Simulation summary

Crystal & Space group & Case & Functional & Remark & Theoretical VBM–CBM gap [eV] & experiment \\
\hline
zincblende BeTe & - & at 1 GPa & WC & - & 1.80 & BeTe (zinc blende, F-43m) at ambient pressure: band gap = 2.8 eV (300 K, indirect, optical reflection) \\
ordered Mg$_{0.5}$Hg$_{0.5}$S & P$\bar{4}$m2, #115 & -2% biaxial strain in the (001) plane & GW (G0W0 from PBE) & - & 1.97 & - \\
antifluorite Rb2S & Fm-3m & +2.4% biaxial strain in the (110) plane, other dimensions held & HSE06 & - & 2.88 & - \\
Al$_3$P$_2$N & P3m1, #156 & - & PBE & doubtful: the gap is so narrow that the bands may be crossed or inverted & 0.08 & - \\